DFT results

compound & case & functional & remark & Ga-69 isotropic HFCC [MHz] & principal value of A(⁶⁹Ga) with the smallest magnitude [MHz] & gallium-69 principal hyperfine parameter A of intermediate magnitude [MHz] & largest-magnitude ⁶⁹Ga A-tensor principal component [MHz] \\
\hline
a-Ga$_{2}$O$_{3}$ & Ga atom (neighbours O at 1.85, 1.88, 1.91, 1.97 and 2.02 Å; nearest metal Ga at 2.84 Å; 5.26 Å from the defect) at an O vacancy (charge +1; the missing O was bonded to 3 Ga; nearest metals Ga at 1.8 Å, Ga at 2.1 Å, Ga at 3.0 Å, Ga at 3.2 Å and Ga at 3.3 Å) & r2SCAN meta-GGA & not checked against measurements; a learned potential made the glass; this method's Ga and In couplings were 30 to 70% too small in two measured radicals; the isotropic part lacks core polarization; this form is never the stable one in HSE06 & 28.5 & 26.9 & 27.0 & 31.6 \\
amorphous In-Ga-Zn oxide (In:Ga:Zn = 1:1:2) & Ga atom (neighbours O at 1.81, 1.83 and 1.84 Å; nearest metal Ga at 3.16 Å; 1.81 Å from the defect) with the most spin in its sphere at an O vacancy (charge +1; the missing O was bonded to 1 Ga and 3 Zn; nearest metals Ga at 1.8 Å, Zn at 2.1 Å, Zn at 2.2 Å, Zn at 2.2 Å and In at 2.9 Å) & LAK on r2SCAN geometries & not checked against measurements; a learned potential made the glass; it may ionize in a larger cell; the isotropic part lacks core polarization; this form is never the stable one in HSE06 & 959 & 909 & 913 & 1054 \\
amorphous InGaZnO4 of low density (5.24 g/cm³) & Ga atom (neighbours O at 1.82, 1.83, 1.88 and 1.89 Å; nearest metal Zn at 3.16 Å; 4.67 Å from the defect) at an O vacancy (charge +1; the missing O was bonded to 1 Ga and 2 Zn; nearest metals Ga at 1.8 Å, Zn at 2.0 Å, Zn at 2.2 Å, Zn at 3.0 Å and Ga at 3.6 Å) & HSE06 on r2SCAN geometries & not checked against measurements; a learned potential made the glass; this method's Ga and In couplings were 30 to 70% too small in two measured radicals; the isotropic part lacks core polarization; this form is never the stable one in HSE06 & 76.6 & 73.2 & 73.3 & 83.5 \\
a-Ga-Zn-O (cation ratio Ga:Zn = 5:1) & Ga atom (neighbours O at 1.83, 1.89 and 1.90 Å; H at 1.57 Å; nearest metal Ga at 3.00 Å; 1.57 Å from the defect) at an O vacancy holding one H (charge 0; as H on metal; the missing O was bonded to 3 Ga; nearest metals Ga at 1.7 Å, Ga at 2.2 Å, Ga at 2.4 Å, Ga at 3.1 Å and Zn at 3.5 Å) & r2SCAN meta-GGA & not checked against measurements; a learned potential made the glass; this method's Ga and In couplings were 30 to 70% too small in two measured radicals; the isotropic part lacks core polarization; this form is never the stable one in HSE06 & -121 & -102 & -128 & -133 \\
a-Ga-Zn-O (cation ratio Ga:Zn = 2:1) & Ga atom (neighbours O at 1.86, 1.87, 1.94, 1.95 and 2.21 Å; nearest metal Ga at 2.73 Å; 2.01 Å from the defect) at an O vacancy holding one H (charge 0; as H on metal; the missing O was bonded to 2 Ga and 1 Zn; nearest metals Ga at 1.9 Å, Ga at 2.0 Å, Zn at 2.1 Å, Ga at 2.6 Å and Zn at 3.1 Å) & LAK on r2SCAN geometries & not checked against measurements; a learned potential made the glass; the isotropic part lacks core polarization; this form is never the stable one in HSE06 & 92.0 & 88.0 & 89.0 & 99.0 \\
a-In-Ga-O (cation ratio In:Ga = 1:2) & Ga atom (neighbours O at 1.86, 1.95, 2.04 and 2.20 Å; nearest metal In at 2.90 Å; 1.87 Å from the defect) with the most spin in its sphere at an O vacancy holding one H (charge 0; as H on metal; the missing O was bonded to 2 In and 1 Ga; nearest metals In at 1.8 Å, Ga at 1.9 Å, In at 2.4 Å, Ga at 3.2 Å and Ga at 3.3 Å) & LAK on r2SCAN geometries & not checked against measurements; a learned potential made the glass; it may ionize in a larger cell; the isotropic part lacks core polarization; this form is never the stable one in HSE06 & 2797 & 2736 & 2738 & 2917 \\
amorphous In-Ga-Zn oxide (In:Ga:Zn = 1:3:2) & Ga atom (neighbours O at 1.82, 1.88 and 1.89 Å; nearest metal Zn at 3.05 Å; 1.66 Å from the defect) with the most spin in its sphere at an O vacancy (charge +1; the missing O was bonded to 2 Ga and 1 Zn; nearest metals Ga at 1.7 Å, Zn at 2.9 Å, Ga at 3.0 Å, Ga at 3.1 Å and Ga at 3.3 Å) & HSE06 on r2SCAN geometries & not checked against measurements; a learned potential made the glass; this method's Ga and In couplings were 30 to 70% too small in two measured radicals; the isotropic part lacks core polarization; this form is never the stable one in HSE06 & 3077 & 2995 & 2997 & 3239 \\
amorphous In-Ga oxide (In:Ga = 1:5) & Ga atom (neighbours O at 1.82, 1.89 and 1.91 Å; nearest metal Ga at 2.89 Å; 1.87 Å from the defect) with the most spin in its sphere at an O vacancy (charge +1; the missing O was bonded to 4 Ga; nearest metals Ga at 1.9 Å, Ga at 2.1 Å, Ga at 2.4 Å, Ga at 2.4 Å and Ga at 3.2 Å) & HSE06 on r2SCAN geometries & not checked against measurements; a learned potential made the glass; this method's Ga and In couplings were 30 to 70% too small in two measured radicals; the isotropic part lacks core polarization; this form is never the stable one in HSE06 & 2535 & 2460 & 2463 & 2682 \\
amorphous In-Ga-Zn-O (In:Ga:Zn = 2:3:1) & Ga atom (neighbours O at 1.80, 1.87, 1.87 and 1.89 Å; nearest metal Ga at 3.11 Å; 4.17 Å from the defect) at an O vacancy (charge +1; the missing O was bonded to 2 In, 1 Ga and 1 Zn; nearest metals In at 1.9 Å, Zn at 2.2 Å, In at 2.4 Å, Ga at 2.6 Å and Ga at 3.7 Å) & HSE06 on r2SCAN geometries & not checked against measurements; a learned potential made the glass; it may ionize in a larger cell; this method's Ga and In couplings were 30 to 70% too small in two measured radicals; the isotropic part lacks core polarization; this form is never the stable one in HSE06 & 78.3 & 75.3 & 75.7 & 83.9 \\
a-Ga-Zn-O (cation ratio Ga:Zn = 1:1) & Ga atom (neighbours O at 1.84, 1.84, 1.85 and 1.87 Å; nearest metal Ga at 3.18 Å; 3.1 Å from the defect) at interstitial H (charge 0; as H on metal; nearest metals Zn at 1.7 Å, Zn at 2.0 Å, Ga at 3.0 Å, Ga at 3.1 Å and Ga at 3.1 Å) & LAK on r2SCAN geometries & a learned potential made the glass; the isotropic part lacks core polarization; this form is never the stable one in HSE06 & -15.5 & -14.1 & -15.8 & -16.7 \\
amorphous In-Ga-Zn-O (In:Ga:Zn = 1:4:1) & Ga atom (neighbours O at 1.86, 1.89, 1.90 and 1.95 Å; nearest metal Ga at 2.90 Å; 2.39 Å from the defect) at an O vacancy holding one H (charge 0; as H on metal; the missing O was bonded to 1 In and 3 Ga; nearest metals Ga at 1.8 Å, Ga at 2.0 Å, Ga at 2.4 Å, In at 2.5 Å and Ga at 3.3 Å) & HSE06 on r2SCAN geometries & not checked against measurements; a learned potential made the glass; this method's Ga and In couplings were 30 to 70% too small in two measured radicals; the isotropic part lacks core polarization; this form is never the stable one in HSE06 & 323 & 295 & 300 & 375 \\
a-Ga-Zn-O (cation ratio Ga:Zn = 1:2) & Ga atom (neighbours O at 1.84, 1.85 and 1.91 Å; nearest metal Ga at 2.96 Å; 1.61 Å from the defect) with the most spin in its sphere at an O vacancy (charge +1; the missing O was bonded to 1 Ga and 3 Zn; nearest metals Ga at 1.6 Å, Zn at 2.3 Å, Zn at 2.4 Å, Zn at 2.5 Å and Ga at 3.5 Å) & HSE06 on r2SCAN geometries & not checked against measurements; a learned potential made the glass; this method's Ga and In couplings were 30 to 70% too small in two measured radicals; the isotropic part lacks core polarization; this form is never the stable one in HSE06 & 1882 & 1808 & 1810 & 2028 \\
amorphous In-Ga-Zn oxide (In:Ga:Zn = 1:3:6) & Ga atom (neighbours O at 1.83, 1.87, 1.91 and 1.97 Å; nearest metal Zn at 3.14 Å; 4.42 Å from the defect) at an O vacancy (charge +1; the missing O was bonded to 2 Ga and 1 Zn; nearest metals Ga at 1.7 Å, Ga at 1.7 Å, Zn at 2.0 Å, Zn at 3.1 Å and Zn at 3.5 Å) & r2SCAN meta-GGA & not checked against measurements; a learned potential made the glass; this method's Ga and In couplings were 30 to 70% too small in two measured radicals; the isotropic part lacks core polarization; this form is never the stable one in HSE06 & 155 & 150 & 150 & 164 \\
amorphous In-Ga-Zn oxide (In:Ga:Zn = 1:2:1) & Ga atom (neighbours O at 1.93, 1.94, 1.99 and 2.09 Å; nearest metal Zn at 2.90 Å; 1.97 Å from the defect) with the most spin in its sphere at an O vacancy (charge +1; the missing O was bonded to 1 In, 1 Ga and 1 Zn; nearest metals Ga at 2.0 Å, Zn at 2.0 Å, In at 2.9 Å, Ga at 3.1 Å and Ga at 3.2 Å) & r2SCAN meta-GGA & not checked against measurements; a learned potential made the glass; this method's Ga and In couplings were 30 to 70% too small in two measured radicals; the isotropic part lacks core polarization; this form is never the stable one in HSE06 & 1789 & 1723 & 1724 & 1920 \\